Calculated properties

Bismuth on the sulfur site (Bi_S) (next to 6 Pb) in rhombohedral Pb3Sn2S2Se3 (R3m) (site fraction 1/8) was studied in PBEsol (remark: doubtful), where its energy of substitution equals 1.99 eV.

Within PBEsol, Al substituting for In (site 4 of 5) in In7GaP6Sb2 (Cm) (1 in 14) is found to have an energy of substitution of -0.51 eV.

Within PBEsol, Zr substituting for Ti in Ba3ScTi2O9 (P-3m1) (1 in 4) (remark: doubtful) is found to have an energy of substitution of -0.58 eV.

P substituting for C (site 3 of 4) in Hf2Ti3Nb3C4 (P3m1) (1 in 16) was studied in PBEsol, where its energy of substitution equals 1.05 eV.

Within PBEsol, Br substituting for Te in Ag3SiTe4 (I-42m) (1 in 16) is found to have an energy of substitution of -0.58 eV.

Indium on the copper site (In_Cu) in hexagonal CuCNS (P6_3mc) (site fraction 1/18) was studied in r2SCAN+D3(BJ), where its energy of substitution equals 0.75 eV.

Within HSE06, sulfur on the phosphorus site (S_P) (next to 6 Nb) in triclinic Ta3Nb5As3P5 (P1) (site fraction 1/10) (remark: doubtful: it includes the strain energy of another functional's geometry) is found to have an energy of substitution of -0.01 eV.

Within r2SCAN, lead on the antimony site (Pb_Sb) in rhombohedral americium antimonide (AmSb) (R-3m) (site fraction 1/14) (remark: doubtful: it includes the strain energy of another functional's geometry) is found to have an energy of substitution of 1.42 eV.

Aluminum on the gallium site (Al_Ga) (next to 1 As and 3 Sb) in trigonal InGa3As3Sb (P3m1) (site fraction 1/12) was studied in PBEsol, where its energy of substitution equals -0.03 eV.

Cadmium on the silver site (Cd_Ag) (3-fold site) in monoclinic Ca2RuAg3O6 (C2/m) (site fraction 1/9) was studied in PBEsol (remark: not the ground state), where its energy of substitution equals -1.06 eV.

Within rev-vdW-DF2, P substituting for S (3-fold site) in Sb2STe2 (Cm) (1 in 6) is found to have an energy of substitution of 1.19 eV.

Germanium on the silicon site (Ge_Si) in monoclinic pentacopper silicide (Cu5Si) (Cm) (site fraction 1/6) was studied in PBEsol, where its energy of substitution equals 0.44 eV.